compound  space group  method  remark  excess enthalpy over a mechanical mixture of P-6m2 WC and P-6m2 MoC [meV per atom]
Mo2WC3  R32  r²SCAN  doubtful: it includes the strain energy of another functional's geometry  -0.131